SO2 on clean Ru(0001), 0.99 intact molecules per nm² by vdW-DF2 → closest bonding distance of adsorbate S to surface Ru 2.46 angstrom